Computed values

the zirconium molybdenum nitride ZrMoN₂ (P3̄m1, no. 164) (under uniaxial strain of +2% in the [0001] direction, other dimensions fixed) was studied in PBEsol, where its nearest-neighbor distance averaged over all atoms equals 2.223 Å, its minimum first-shell coordination distance d_min of Zr equals 2.314 Å and its longest center-to-vertex distance in the Zr coordination polyhedron equals 2.314 Å. Within PBEsol, Li2VBiO6 (R3) (+2% biaxial strain in the (0001) plane, other dimensions held) is found to have a nearest-neighbor distance averaged over all atoms of 1.941 Å, a minimum first-shell coordination distance d_min of Bi of 2.075 Å and a longest center-to-vertex distance in the Bi coordination polyhedron of 2.229 Å. the Ag-In-Sn compound AgInSn₂ (P6̄m2, no. 187) (under uniaxial strain of -3% in the [112̄0] direction, other dimensions fixed) was studied in r2SCAN, where its nearest-neighbor distance averaged over all atoms equals 2.883 Å, its minimum first-shell coordination distance d_min of In equals 2.964 Å and its longest center-to-vertex distance in the In coordination polyhedron equals 3.327 Å. the lead mercury sulfide PbHgS₂ (P3m1, no. 156) (at the lattice parameters of PbHgSe₂) was studied in rVV10, where its nearest-neighbor distance averaged over all atoms equals 2.759 Å and its average distance from the S site to its first coordination shell equals 2.776 Å. Within PBE, ordered Ge₀.₅Si₀.₅O₂ (Cmmm, no. 65) (under biaxial strain of +1.5% in the (001) plane, other dimensions fixed) is found to have a nearest-neighbor distance averaged over all atoms of 1.845 Å, a minimum first-shell coordination distance d_min of O of 1.819 Å and a longest center-to-vertex distance in the O coordination polyhedron of 1.994 Å. Within PBEsol, the yttrium aluminum oxide YAlO₃ (R3̄c, no. 167) (under uniaxial strain of +1.5% in the [0001] direction, other dimensions fixed) is found to have a nearest-neighbor distance averaged over all atoms of 1.963 Å, a minimum first-shell coordination distance d_min of Y of 2.230 Å and a longest center-to-vertex distance in the Y coordination polyhedron of 2.230 Å. the lithium arsenide Li₃As (P6₃/mmc, no. 194) (at the lattice parameters of Li₃Sb) was studied in PBEsol, where its nearest-neighbor distance averaged over all atoms equals 2.712 Å and its average distance from the As site to its 11 nearest neighbors equals 2.876 Å. Within PBE, ordered AlTe₀.₅Se₀.₂₅S₀.₂₅ (Pm, no. 6) (under biaxial strain of +1% in the (100) plane, other dimensions fixed) is found to have a nearest-neighbor distance averaged over all atoms of 2.510 Å, a minimum first-shell coordination distance d_min of Al of 2.348 Å and a longest center-to-vertex distance in the Al coordination polyhedron of 2.694 Å. the bismuth aluminum iron oxide Bi₂AlFeO₆ (R3, no. 146) (at the lattice parameters of Bi₂RuFeO₆) was studied in PBE, where its nearest-neighbor distance averaged over all atoms equals 2.011 Å and its average distance from the Al site to its 6 nearest neighbors equals 1.983 Å. the Re-Mn-Al-Pb compound ReMnAl₂Pb₂ (P4̄m2, no. 115) (at the lattice parameters of ReMnAl₂Sn₂) was studied in PBEsol, where its nearest-neighbor distance averaged over all atoms equals 2.604 Å and its average distance from the Pb site to its 10 nearest neighbors equals 2.954 Å. NbPC (R-3m) (on the lattice of CrPC) was studied in rev-vdW-DF2, where its nearest-neighbor distance averaged over all atoms equals 2.206 Å and its average distance from the Nb site to its 15 nearest neighbors equals 2.624 Å. ordered GaSe₀.₅S₀.₅ (P6̄m2, no. 187) was studied in PBE+D3(BJ), where its nearest-neighbor distance averaged over all atoms equals 2.406 Å, its unit-cell parameter a equals 3.679 Å, its c-axis lattice parameter equals 15.67 Å and its average distance from the Ga site to its 4 nearest neighbors equals 2.418 Å. ordered Ge₀.₂₅Si₀.₇₅O₂ (Immm, no. 71) ([010]–[001] shear strain: +1.5%) was studied in PBE, where its nearest-neighbor distance averaged over all atoms equals 1.795 Å, its minimum first-shell coordination distance d_min of Si equals 1.778 Å and its longest center-to-vertex distance in the Si coordination polyhedron equals 1.898 Å. Within PBEsol, the Ag-Mn-Sn compound Ag₂MnSn (Fm3̄m, no. 225) (at the lattice parameters of Ni₂MnSn) is found to have a nearest-neighbor distance averaged over all atoms of 2.582 Å and an average distance from the Ag site to its 8 nearest neighbors of 2.582 Å. MoW3S8 (Imm2) (+2.4% uniaxial strain along [001], other dimensions held) was studied in PBE+D3(BJ), where its nearest-neighbor distance averaged over all atoms equals 2.408 Å, its minimum first-shell coordination distance d_min of Mo equals 2.405 Å and its longest center-to-vertex distance in the Mo coordination polyhedron equals 2.428 Å. the lanthanum yttrium scandium oxide LaYSc₂O₆ (Fm3̄m, no. 225) (at the lattice parameters of LaYAl₂O₆) was studied in PBEsol, where its nearest-neighbor distance averaged over all atoms equals 2.018 Å and its average distance from the Sc site to its 6 nearest neighbors equals 1.863 Å. Ga₅AlN₅P (P3m1, no. 156) (under biaxial strain of +4.5% in the (0001) plane, other dimensions fixed) was studied in PBE, where its nearest-neighbor distance averaged over all atoms equals 2.033 Å, its minimum first-shell coordination distance d_min of N equals 1.994 Å and its longest center-to-vertex distance in the N coordination polyhedron equals 2.080 Å. SnO2 (P42/mnm) (on the lattice of TiO2) was studied in PBEsol, where its nearest-neighbor distance averaged over all atoms equals 1.951 Å and its average distance from the Sn site to its 6 nearest neighbors equals 1.958 Å. Within PBE, Co3NiSiGe (Pm) (+4.5% biaxial strain in the (010) plane, other dimensions held) is found to have a nearest-neighbor distance averaged over all atoms of 2.391 Å, a minimum first-shell coordination distance d_min of Si of 2.345 Å and a longest center-to-vertex distance in the Si coordination polyhedron of 2.903 Å. Within PBEsol, a sheet of VSSe is found to have a nearest-neighbor distance averaged over all atoms of 2.381 Å, a distance between the outermost atomic planes of 3.070 Å, a unit-cell parameter a of 3.206 Å and an average distance from the V site to its 6 nearest neighbors of 2.407 Å. Within PBEsol, BaCdAs₂O₇ (P1̄, no. 2) (under biaxial strain of +3% in the (001) plane, other dimensions fixed) is found to have a nearest-neighbor distance averaged over all atoms of 1.855 Å, a minimum first-shell coordination distance d_min of As of 1.693 Å and a longest center-to-vertex distance in the As coordination polyhedron of 1.795 Å. Within LDA, ReO3-type WO₃ (under biaxial strain of +1.6% in the (110) plane, other dimensions fixed) is found to have a nearest-neighbor distance averaged over all atoms of 1.901 Å. Within PBE, Cd₅HgS₂Se₄ (P3m1, no. 156) (under biaxial strain of +2.4% in the (0001) plane, other dimensions fixed) is found to have a nearest-neighbor distance averaged over all atoms of 2.670 Å, a minimum first-shell coordination distance d_min of Hg of 2.677 Å and a longest center-to-vertex distance in the Hg coordination polyhedron of 2.748 Å. Within PBEsol, the tantalum niobium oxide TaNbO₅ (Pm, no. 6) (under uniaxial strain of +2% in the [100] direction, other dimensions fixed) is found to have a nearest-neighbor distance averaged over all atoms of 1.926 Å, a minimum first-shell coordination distance d_min of Ta of 1.929 Å and a longest center-to-vertex distance in the Ta coordination polyhedron of 2.151 Å.